Relaxed structures from a DFT study of Ag on Ga's site in GaP (F-43m)

They can include metastable forms and reference structures, such as a clean host or a free molecule. Learned potentials proposed many of the starting structures, and made any amorphous part.

A periodic cell (AgGa127P128, net moment 2 μB), relaxed in HSE06:
256
Lattice="-10.9302 10.9302 10.9302 10.9302 -10.9302 10.9302 10.9302 10.9302 -10.9302" pbc="T T T"
P 9.56 9.561 -6.834
Ga 5.465 5.466 -5.466
Ga 8.195 8.195 -5.467
P 6.839 4.103 -4.102
P 12.296 4.099 -4.099
P 4.103 6.839 -4.102
P 9.566 6.833 -4.101
P 6.833 9.566 -4.101
P 4.098 12.297 -4.099
Ga 5.473 2.741 -2.735
Ga 10.929 2.733 -2.732
Ga 16.395 2.731 -2.731
Ga 2.74 5.473 -2.735
Ga 8.202 5.469 -2.733
Ga 13.661 5.467 -2.734
Ga 5.468 8.202 -2.733
Ga 10.931 8.199 -2.735
Ga 2.732 10.929 -2.732
Ga 8.199 10.932 -2.735
Ga 5.467 13.662 -2.734
Ga 2.73 16.395 -2.731
P 6.833 1.369 -1.367
P 12.296 1.368 -1.366
P 1.455 1.455 -1.363
P 4.145 4.145 -1.374
P 9.566 4.101 -1.366
P 15.027 4.1 -1.367
P 1.368 6.834 -1.367
P 12.296 6.833 -1.367
P 6.85 6.851 -1.369
P 4.101 9.566 -1.366
P 9.569 9.569 -1.368
P 1.367 12.297 -1.366
P 6.833 12.297 -1.367
P 4.099 15.028 -1.367
Ga 5.467 0.003 0.001
Ga 10.93 0 -0.001
Ga 16.392 -0.003 0.001
Ga 8.199 2.735 0
Ga 13.661 2.735 0.001
Ga 2.787 2.787 -0.017
Ga 0.003 5.468 0.001
Ga 5.493 5.493 0.001
Ga 10.93 5.468 0.002
Ga 2.734 8.199 0
Ga 8.208 8.209 0.003
Ga -0.001 10.93 -0.001
Ga 5.468 10.931 0.002
Ga 2.735 13.661 0.001
P 1.407 -1.409 1.413
P 6.834 -1.366 1.365
P 12.296 -1.366 1.365
P -1.41 1.408 1.413
P 4.109 1.381 1.361
P 9.564 1.366 1.365
P 15.026 1.367 1.365
P 1.381 4.11 1.361
P 6.838 4.105 1.367
P 12.296 4.102 1.369
P -1.367 6.834 1.365
P 4.105 6.838 1.367
P 9.567 6.836 1.37
P 1.365 9.564 1.365
P 6.835 9.568 1.37
P -1.366 12.296 1.365
P 4.101 12.296 1.369
P 1.366 15.026 1.365
Ga 5.467 -2.732 2.73
Ga 10.929 -2.731 2.731
Ga 2.742 0.018 2.725
Ga 8.199 -0.001 2.732
Ga 13.66 0.001 2.732
Ga 19.116 -0.018 2.726
Ga 0.018 2.743 2.725
Ga 5.472 2.737 2.733
Ga 10.93 2.731 2.731
Ga 16.392 2.732 2.73
Ga 2.737 5.473 2.733
Ga 8.201 5.467 2.734
Ga 13.66 5.469 2.737
Ga -0.001 8.199 2.732
Ga 5.467 8.202 2.734
Ga 10.93 8.2 2.74
Ga -2.732 10.93 2.731
Ga 2.731 10.931 2.731
Ga 8.2 10.931 2.74
Ga 0 13.661 2.732
Ga 5.469 13.661 2.737
Ga 2.731 16.393 2.73
Ga -0.019 19.117 2.726
P 6.831 -4.1 4.099
P 12.295 -4.095 4.097
P 4.103 -1.366 4.097
P 9.564 -1.366 4.099
P 15.025 -1.366 4.098
P 1.368 1.369 4.096
P 6.834 1.366 4.098
P 12.295 1.366 4.099
P 17.756 1.366 4.098
P -1.366 4.104 4.097
P 4.1 4.1 4.097
P 9.564 4.095 4.097
P 15.028 4.1 4.099
P -4.1 6.832 4.099
P 1.365 6.835 4.098
P 6.83 6.831 4.098
P 12.297 6.836 4.108
P -1.367 9.565 4.099
P 4.095 9.565 4.097
P 9.565 9.565 4.108
P -4.096 12.296 4.097
P 1.366 12.296 4.099
P 6.835 12.297 4.108
P -1.367 15.025 4.098
P 4.099 15.029 4.099
P 1.365 17.756 4.098
Ga 5.466 -5.467 5.466
Ga 10.931 -5.46 5.463
Ga 2.73 -2.731 5.459
Ga 8.197 -2.732 5.465
Ga 13.661 -2.73 5.465
Ga -0.001 0 5.458
Ga 5.468 0.003 5.465
Ga 10.93 0 5.466
Ga 16.391 -0.003 5.465
Ga -2.731 2.731 5.459
Ga 2.734 2.735 5.463
Ga 8.198 2.73 5.465
Ga 13.662 2.732 5.465
Ga -5.467 5.467 5.466
Ga 0.002 5.469 5.465
Ga 5.464 5.465 5.465
Ga 10.929 5.46 5.463
Ga -2.732 8.198 5.465
Ga 2.73 8.199 5.465
Ga 8.195 8.195 5.468
Ga -5.46 10.931 5.463
Ga -0.001 10.93 5.466
Ga 5.46 10.929 5.463
Ga -2.731 13.661 5.465
Ga 2.731 13.662 5.465
Ga -0.004 16.392 5.465
P 6.832 -6.833 6.835
P 12.303 -6.817 6.824
P 4.097 -4.098 6.828
P 9.563 -4.097 6.832
P 1.365 -1.366 6.826
P 6.831 -1.367 6.831
P 12.295 -1.365 6.832
P -1.366 1.366 6.826
P 4.096 1.364 6.829
P 9.564 1.365 6.832
P -4.098 4.098 6.828
P 1.363 4.097 6.829
P 6.826 4.091 6.828
P 12.296 4.098 6.832
P -6.833 6.833 6.835
P -1.367 6.831 6.831
P 4.091 6.827 6.828
P 9.557 6.818 6.825
P -4.098 9.564 6.832
P 1.365 9.564 6.832
P 6.818 9.558 6.826
P -6.818 12.303 6.824
P -1.366 12.296 6.832
P 4.097 12.297 6.832
Ga 10.958 -8.194 8.209
Ga 8.199 -5.465 8.199
Ga 5.463 -2.731 8.196
Ga 10.93 -2.732 8.199
Ga 2.73 -0.001 8.196
Ga 8.197 0.001 8.198
Ga -0.002 2.731 8.196
Ga 5.461 2.728 8.197
Ga 10.93 2.732 8.199
Ga -2.732 5.463 8.196
Ga 2.727 5.461 8.197
Ga 8.189 5.457 8.195
Ga -5.466 8.2 8.199
Ga 0 8.197 8.199
Ga 5.456 8.19 8.195
Ga 10.902 8.195 8.21
Ga -2.733 10.93 8.199
Ga 2.732 10.93 8.199
Ga 8.194 10.903 8.21
Ga -8.195 10.959 8.209
P 9.571 -6.829 9.562
P 6.83 -4.098 9.563
P 4.096 -1.366 9.564
P 9.562 -1.366 9.564
P 1.36 1.361 9.562
P 6.828 1.364 9.564
P -1.367 4.097 9.564
P 4.079 4.08 9.562
P 9.561 4.096 9.563
P -4.098 6.83 9.563
P 1.364 6.829 9.564
P 6.785 6.785 9.557
P 12.289 6.829 9.563
P 9.475 9.475 9.569
P -6.83 9.571 9.562
P -1.367 9.562 9.564
P 4.096 9.562 9.563
P 6.828 12.29 9.563
Ga 8.193 -8.193 10.913
Ga 5.46 -5.461 10.927
Ga 2.73 -2.73 10.931
Ga 8.194 -2.731 10.931
Ga -0.001 0 10.933
Ga 5.461 0 10.932
Ga -2.731 2.73 10.931
Ga 2.721 2.721 10.933
Ga 8.195 2.731 10.93
Ga 5.436 5.437 10.932
Ga -5.462 5.461 10.927
Ga -0.001 5.462 10.932
Ga 10.926 5.462 10.932
Ga 8.142 8.143 10.915
Ga -8.194 8.194 10.913
Ga -2.732 8.195 10.931
Ga 2.73 8.195 10.93
P 6.827 -6.828 12.297
P 4.097 -4.097 12.299
P 1.365 -1.366 12.301
P 6.828 -1.366 12.299
P -1.366 1.366 12.301
P 4.094 1.362 12.3
P -4.098 4.097 12.299
P 1.362 4.095 12.3
P 6.825 4.092 12.297
P -6.829 6.828 12.297
P -1.367 6.828 12.299
P 4.091 6.825 12.297
P 9.548 6.82 12.292
P 6.82 9.549 12.292
Ga 8.198 -5.463 13.66
Ga 5.46 -2.731 13.667
Ga 2.73 0 13.67
Ga -0.001 2.73 13.67
Ga 5.462 2.728 13.665
Ga -2.731 5.461 13.667
Ga 2.728 5.463 13.665
Ga 8.192 5.457 13.664
Ga 5.456 8.193 13.664
P 4.094 -1.367 15.038
P 1.364 1.365 15.038
P -1.367 4.095 15.038
P 4.099 4.099 15.028
P 6.829 6.83 15.027
Ga 2.723 -2.723 16.414
Ga 0 0 16.412
Ga -2.724 2.723 16.414
Ga 2.735 2.735 16.398
P 1.358 -1.358 17.791
P -1.359 1.359 17.791
Ag -0.001 0.001 21.774

A periodic cell (AgGa127P128, charge -1, net moment 1 μB), relaxed in HSE06:
256
Lattice="-10.9302 10.9302 10.9302 10.9302 -10.9302 10.9302 10.9302 10.9302 -10.9302" pbc="T T T"
Ga 10.932 8.198 -8.198
P 12.299 6.833 -6.833
P 9.562 9.56 -6.835
P 6.833 12.298 -6.833
Ga 10.932 5.467 -5.467
Ga 8.196 8.195 -5.465
Ga 10.931 10.922 -5.472
Ga 8.197 13.66 -5.467
P 6.829 4.098 -4.098
P 12.296 4.102 -4.102
P 9.563 6.829 -4.097
P 6.83 9.562 -4.101
P 9.563 12.282 -4.112
P 6.828 15.026 -4.104
Ga 5.47 2.727 -2.727
Ga 10.935 2.734 -2.734
Ga 16.399 2.736 -2.736
Ga 8.199 5.46 -2.729
Ga 13.665 5.467 -2.735
Ga 5.465 8.197 -2.732
Ga 10.931 8.196 -2.732
Ga 8.196 10.926 -2.735
Ga 5.461 13.659 -2.736
P 1.368 1.366 -1.366
P 6.837 1.36 -1.36
P 12.3 1.373 -1.373
P 17.769 1.371 -1.371
P 4.099 4.098 -1.369
P 9.563 4.092 -1.363
P 15.032 4.104 -1.369
P 6.832 6.829 -1.366
P 12.295 6.829 -1.365
P 4.097 9.562 -1.367
P 9.564 9.563 -1.366
P 1.364 12.298 -1.365
P 6.827 12.289 -1.371
P 4.093 15.026 -1.37
P 1.368 17.762 -1.365
Ga 0.001 -0.001 0.001
Ga 5.485 -0.015 0.015
Ga 10.975 -0.022 0.022
Ga 16.397 0.007 -0.007
Ga 2.737 2.729 0.001
Ga 8.212 2.712 0.015
Ga 13.669 2.733 -0.004
Ga 0.003 5.465 -0.001
Ga 5.468 5.46 0.001
Ga 10.931 5.459 0.001
Ga 2.732 8.195 -0.001
Ga 8.198 8.196 0.001
Ga 13.655 8.196 0.008
Ga 5.462 10.926 -0.001
Ga 2.73 13.66 0
Ga 8.19 13.661 -0.007
Ga 0.001 16.403 0.008
Ga 5.464 16.389 -0.004
P 12.388 -1.341 1.34
P 1.369 -1.366 1.366
P 6.855 -1.377 1.377
P 17.759 -1.364 1.364
P 9.575 1.341 1.377
P -1.365 1.366 1.367
P 4.106 1.363 1.366
P 15.06 1.397 1.362
P 1.368 4.098 1.366
P 6.835 4.092 1.366
P 12.296 4.094 1.367
P -1.362 6.835 1.365
P 4.1 6.829 1.366
P 9.563 6.828 1.366
P 15.028 6.83 1.369
P 1.362 9.56 1.365
P 6.831 9.563 1.367
P 12.292 9.565 1.371
P -1.367 12.296 1.368
P 4.085 12.282 1.365
P 1.367 15.03 1.369
P 6.8 14.998 1.362
P -1.368 17.765 1.371
Ga 5.48 -2.736 2.736
Ag 10.901 -2.705 2.705
Ga 16.387 -2.731 2.731
Ga 2.739 -0.001 2.734
Ga 13.678 0.018 2.695
Ga 19.125 -0.001 2.731
Ga 0.001 2.732 2.734
Ga 5.464 2.733 2.738
Ga 10.933 2.717 2.736
Ga 16.411 2.749 2.729
Ga -2.725 5.472 2.734
Ga 2.73 5.467 2.735
Ga 8.198 5.459 2.734
Ga 13.661 5.46 2.731
Ga -0.001 8.198 2.735
Ga 5.465 8.196 2.734
Ga 10.929 8.196 2.732
Ga -2.732 10.93 2.734
Ga 2.725 10.922 2.734
Ga 8.198 10.933 2.731
Ga 5.448 13.646 2.729
Ga 0.001 13.662 2.734
Ga -2.734 16.395 2.736
Ga 2.738 16.397 2.731
Ga 8.22 -0.023 2.778
P 6.843 -4.099 4.099
P 12.331 -4.133 4.135
P 17.759 -4.098 4.098
P 4.103 -1.367 4.099
P 15.028 -1.354 4.091
P 1.368 1.365 4.098
P 6.824 1.373 4.103
P 12.297 1.354 4.099
P -1.364 4.1 4.1
P 4.095 4.102 4.099
P 9.564 4.094 4.099
P 15.029 4.097 4.099
P -4.098 6.832 4.101
P 1.364 6.833 4.101
P 6.833 6.829 4.098
P 12.295 6.829 4.097
P -1.367 9.564 4.102
P 4.098 9.562 4.1
P 9.568 9.565 4.095
P -4.099 12.296 4.101
P 1.365 12.295 4.101
P 6.829 12.295 4.097
P -1.367 15.028 4.101
P 4.1 15.029 4.099
P 9.538 -1.341 4.191
Ga 5.474 -5.457 5.457
Ga 10.909 -5.457 5.457
Ga 16.39 -5.463 5.463
Ga 2.738 -2.731 5.464
Ga 8.178 -2.695 5.482
Ga 13.655 -2.712 5.458
Ga 5.464 0.004 5.472
Ga 10.893 0.018 5.481
Ga 16.392 -0.002 5.461
Ga 2.73 2.735 5.467
Ga 8.193 2.733 5.472
Ga 13.654 2.723 5.457
Ga -0.002 5.466 5.47
Ga 5.462 5.467 5.467
Ga 10.929 5.46 5.464
Ga 16.392 5.463 5.463
Ga -2.732 8.197 5.471
Ga 2.731 8.199 5.47
Ga 8.205 8.196 5.458
Ga 13.66 8.196 5.463
Ga -5.462 10.929 5.47
Ga 0.001 10.929 5.471
Ga 5.467 10.93 5.463
Ga -2.732 13.66 5.47
Ga 2.734 13.666 5.463
P 6.833 -6.829 6.829
P 12.291 -6.829 6.829
P 4.1 -4.099 6.832
P 9.551 -4.09 6.832
P 15.027 -4.094 6.83
P 1.367 -1.369 6.831
P 12.288 -1.354 6.832
P 4.093 1.37 6.835
P 15.026 1.364 6.829
P 1.366 4.099 6.833
P 6.828 4.104 6.835
P 12.296 4.097 6.831
P -1.367 6.831 6.836
P 4.099 6.831 6.832
P 9.566 6.83 6.831
P 15.025 6.831 6.828
P -4.096 9.565 6.838
P 1.366 9.564 6.836
P 6.845 9.565 6.818
P -6.831 12.299 6.832
P -1.367 12.293 6.838
P 4.102 12.3 6.826
P 6.799 -1.362 6.863
P 9.559 1.397 6.863
Ga 10.93 -8.197 8.198
Ga 8.199 -5.461 8.195
Ga 13.66 -5.463 8.193
Ga 5.448 -2.729 8.215
Ga 10.929 -2.731 8.19
Ga 2.73 0 8.2
Ga 8.19 0.007 8.2
Ga 13.658 -0.002 8.195
Ga -0.004 2.716 8.181
Ga 5.461 2.736 8.201
Ga 10.926 2.749 8.214
Ga -2.737 5.459 8.197
Ga 2.724 5.474 8.207
Ga 8.197 5.467 8.2
Ga 13.66 5.463 8.195
Ga -5.467 8.192 8.196
Ga 0.003 8.195 8.212
Ga 5.482 8.202 8.181
Ga 10.931 8.197 8.198
Ga -8.193 10.929 8.201
Ga -2.719 10.916 8.218
Ga 2.739 10.934 8.197
Ga 8.202 10.932 8.195
P -1.371 4.067 9.533
P 4.13 9.569 9.532
P 9.566 -6.829 9.563
P 6.829 -4.097 9.566
P 12.295 -4.098 9.562
P 4.085 -1.365 9.578
P 9.562 -1.364 9.562
P 1.364 1.365 9.562
P 6.826 1.371 9.572
P 4.096 4.101 9.566
P 9.563 4.112 9.578
P -4.107 6.827 9.556
P 1.366 6.831 9.576
P 6.833 6.833 9.562
P -6.825 9.565 9.567
P -1.356 9.553 9.588
P 9.565 9.564 9.564
Ga 8.202 -8.195 10.929
Ga 5.467 -5.463 10.93
Ga 8.198 -2.731 10.928
Ga -0.002 0.003 10.931
Ga 5.462 0.002 10.935
Ga 10.928 -0.001 10.928
Ga 2.727 2.736 10.932
Ga 8.196 2.735 10.935
Ga -0.038 5.45 10.911
Ga 5.462 5.47 10.932
Ga -8.192 8.197 10.931
Ga 2.748 8.235 10.911
Ga 8.195 8.2 10.931
Ga -2.711 8.152 10.952
P 6.845 -6.819 12.296
P 6.831 -1.366 12.298
P -1.368 1.369 12.295
P 4.096 1.367 12.299
P 1.357 4.1 12.284
P 6.83 4.101 12.299
P -1.393 6.74 12.27
P -6.827 6.831 12.297
P 4.098 6.84 12.284
Ga -2.752 5.45 13.625
Ga 2.723 5.474 13.642
Ga 5.465 -2.734 13.664
Ga 2.732 0.002 13.666
Ga -0.002 2.741 13.662
Ga 5.464 2.733 13.663
P 4.1 -1.366 15.031
P 1.365 1.369 15.028
P -1.379 4.1 15.021
P 4.096 4.102 15.024
Ga 0.003 0.002 16.395
Ga -2.731 2.736 16.391
Ga 2.73 2.738 16.393
P 1.368 -1.366 17.763
P -1.365 1.367 17.76

A periodic cell (AgGa127P128, charge -2), relaxed in HSE06:
256
Lattice="-10.9302 10.9302 10.9302 10.9302 -10.9302 10.9302 10.9302 10.9302 -10.9302" pbc="T T T"
Ga 10.978 8.204 -8.204
Ga 8.204 10.978 -8.204
P 6.837 6.837 -6.837
P 12.298 6.808 -6.808
P 9.567 9.567 -6.85
P 6.808 12.298 -6.808
Ga 5.472 5.473 -5.472
Ga 10.938 5.454 -5.454
Ga 8.211 8.212 -5.482
Ga 5.454 10.939 -5.454
P 6.837 4.103 -4.103
P 12.298 4.087 -4.087
P 4.103 6.837 -4.103
P 9.565 6.833 -4.103
P 6.833 9.566 -4.103
P 4.087 12.298 -4.087
Ga 5.462 2.739 -2.739
Ga 10.931 2.726 -2.726
Ga 16.412 2.719 -2.718
Ga 2.739 5.462 -2.739
Ga 8.201 5.47 -2.737
Ga 13.667 5.46 -2.728
Ga 5.47 8.202 -2.737
Ga 10.933 8.199 -2.74
Ga 2.725 10.931 -2.726
Ga 8.199 10.934 -2.74
Ga 5.459 13.668 -2.728
Ga 2.718 16.412 -2.718
P 1.406 1.407 -1.407
P 6.824 1.367 -1.367
P 12.3 1.363 -1.363
P 17.779 1.363 -1.363
P 4.122 4.122 -1.368
P 9.563 4.098 -1.366
P 15.033 4.097 -1.365
P 1.366 6.825 -1.367
P 6.843 6.843 -1.368
P 12.296 6.832 -1.367
P 4.098 9.563 -1.366
P 9.567 9.568 -1.37
P 1.362 12.3 -1.363
P 6.831 12.296 -1.367
P 4.097 15.033 -1.365
P 1.363 17.78 -1.363
Ag 0 0 0
Ga 5.443 0 0
Ga 10.93 0 0
Ga 16.417 0 0
Ga 2.725 2.726 -0.048
Ga 8.19 2.731 -0.003
Ga 13.67 2.731 0.003
Ga 0 5.443 0
Ga 5.476 5.476 -0.008
Ga 10.93 5.465 0
Ga 2.731 8.19 -0.003
Ga 8.204 8.205 -0.001
Ga 0 10.93 0
Ga 5.465 10.93 0
Ga 2.731 13.67 0.003
Ga 0 16.417 0
P 1.406 -1.407 1.406
P 6.824 -1.367 1.367
P 12.3 -1.363 1.363
P 17.779 -1.363 1.363
P -1.407 1.406 1.406
P 4.08 1.363 1.363
P 9.56 1.363 1.363
P 15.036 1.367 1.367
P 1.363 4.081 1.363
P 6.827 4.097 1.365
P 12.297 4.099 1.366
P -1.367 6.825 1.367
P 4.097 6.827 1.365
P 9.564 6.832 1.367
P 1.362 9.56 1.363
P 6.831 9.564 1.367
P -1.363 12.3 1.363
P 4.098 12.298 1.366
P 1.366 15.036 1.367
P -1.363 17.78 1.363
Ga 5.462 -2.739 2.739
Ga 10.931 -2.726 2.726
Ga 16.412 -2.718 2.719
Ga 2.725 -0.048 2.726
Ga 8.19 -0.003 2.731
Ga 13.67 0.003 2.731
Ga -0.048 2.726 2.726
Ga 5.448 2.719 2.719
Ga 10.929 2.726 2.726
Ga 16.398 2.739 2.739
Ga 2.718 5.448 2.719
Ga -2.74 5.462 2.739
Ga 8.193 5.46 2.729
Ga 13.658 5.47 2.737
Ga -0.004 8.19 2.731
Ga 5.459 8.193 2.729
Ga 10.927 8.199 2.74
Ga -2.726 10.931 2.726
Ga 2.725 10.929 2.726
Ga 8.199 10.927 2.74
Ga 0.003 13.67 2.731
Ga 5.47 13.659 2.737
Ga -2.719 16.412 2.719
Ga 2.739 16.399 2.739
P 6.837 -4.103 4.103
P 12.298 -4.087 4.087
P 4.122 -1.368 4.122
P 9.563 -1.366 4.098
P 15.033 -1.365 4.097
P 1.363 1.363 4.081
P 6.827 1.365 4.097
P 12.297 1.366 4.099
P -1.368 4.122 4.122
P 4.093 4.093 4.093
P 9.562 4.087 4.087
P 15.023 4.103 4.104
P -4.104 6.837 4.103
P 1.364 6.827 4.097
P 6.826 6.827 4.093
P 12.295 6.833 4.103
P -1.366 9.563 4.098
P 4.087 9.562 4.087
P 9.563 9.564 4.106
P -4.087 12.298 4.087
P 1.366 12.298 4.099
P 6.833 12.295 4.103
P -1.365 15.033 4.097
P 4.103 15.023 4.104
Ga 0 0 5.444
Ga 2.718 2.718 5.448
Ga 5.472 -5.473 5.473
Ga 10.938 -5.454 5.454
Ga 2.739 -2.739 5.462
Ga 8.201 -2.737 5.47
Ga 13.667 -2.728 5.46
Ga 5.476 -0.008 5.476
Ga 10.93 0 5.465
Ga -2.74 2.739 5.462
Ga 8.192 2.729 5.46
Ga 13.658 2.737 5.47
Ga -5.473 5.473 5.473
Ga -0.009 5.476 5.476
Ga 5.457 5.458 5.458
Ga 10.922 5.454 5.454
Ga -2.738 8.202 5.47
Ga 2.728 8.193 5.46
Ga 8.191 8.191 5.468
Ga -5.454 10.939 5.454
Ga 0 10.93 5.465
Ga 5.454 10.922 5.454
Ga -2.729 13.668 5.46
Ga 2.737 13.659 5.47
P 6.837 -6.837 6.837
P 12.298 -6.808 6.808
P 4.103 -4.103 6.837
P 9.565 -4.103 6.833
P 1.366 -1.367 6.825
P 6.843 -1.368 6.843
P 12.296 -1.367 6.832
P -1.367 1.367 6.825
P 4.097 1.365 6.827
P 9.564 1.367 6.832
P -4.104 4.103 6.837
P 1.364 4.097 6.827
P 6.826 4.093 6.827
P 12.294 4.103 6.833
P -6.837 6.837 6.837
P -1.368 6.843 6.843
P 4.093 6.827 6.827
P 9.562 6.808 6.808
P -4.103 9.566 6.833
P 1.367 9.564 6.832
P 6.808 9.563 6.808
P -6.809 12.298 6.808
P -1.368 12.296 6.832
P 4.103 12.295 6.833
Ga 10.978 -8.204 8.204
Ga 8.211 -5.482 8.212
Ga 5.47 -2.737 8.202
Ga 10.933 -2.74 8.199
Ga 2.731 -0.003 8.191
Ga 8.204 -0.001 8.204
Ga -0.004 2.731 8.19
Ga 5.459 2.729 8.193
Ga 10.927 2.74 8.199
Ga -2.738 5.47 8.202
Ga 2.728 5.46 8.193
Ga 8.191 5.468 8.191
Ga -5.482 8.212 8.212
Ga -0.001 8.204 8.204
Ga 5.468 8.191 8.191
Ga 10.882 8.205 8.205
Ga -2.74 10.934 8.199
Ga 2.739 10.927 8.199
Ga 8.204 10.883 8.204
Ga -8.205 10.978 8.205
P 9.523 9.524 9.524
P 9.567 -6.85 9.567
P 6.833 -4.103 9.566
P 4.098 -1.366 9.563
P 9.567 -1.37 9.568
P 1.362 1.363 9.56
P 6.831 1.367 9.564
P -1.366 4.099 9.563
P 4.087 4.087 9.562
P 9.563 4.106 9.564
P -4.103 6.833 9.566
P 1.367 6.832 9.564
P 6.808 6.808 9.563
P -6.85 9.567 9.567
P -1.37 9.568 9.568
P 4.105 9.564 9.564
Ga 5.454 -5.454 10.939
Ga 2.725 -2.726 10.931
Ga 8.199 -2.74 10.934
Ga 0 0 10.93
Ga 5.465 0 10.93
Ga -2.726 2.726 10.931
Ga 2.725 2.726 10.929
Ga 8.199 2.74 10.927
Ga -5.455 5.454 10.939
Ga 0 5.465 10.93
Ga 5.454 5.454 10.922
Ga -2.74 8.199 10.934
Ga 2.739 8.199 10.927
Ga 8.204 8.205 10.883
Ga 8.204 -8.204 10.978
Ga -8.205 8.204 10.978
P 6.808 -6.808 12.298
P 4.087 -4.087 12.298
P 1.362 -1.363 12.3
P 6.832 -1.367 12.296
P -1.363 1.363 12.3
P 4.098 1.366 12.298
P -4.088 4.087 12.298
P 1.366 4.099 12.298
P 6.833 4.103 12.295
P -6.809 6.808 12.298
P -1.368 6.832 12.296
P 4.103 6.833 12.295
Ga 5.46 -2.728 13.668
Ga 2.731 0.003 13.67
Ga 0.003 2.731 13.67
Ga 5.47 2.737 13.659
Ga -2.729 5.46 13.668
Ga 2.737 5.47 13.659
P 4.097 -1.365 15.033
P 1.366 1.367 15.036
P -1.365 4.097 15.033
P 4.103 4.103 15.023
Ga 2.718 -2.719 16.412
Ga 0 0 16.417
Ga -2.719 2.719 16.412
Ga 2.739 2.739 16.399
P 1.363 -1.363 17.78
P -1.363 1.363 17.78
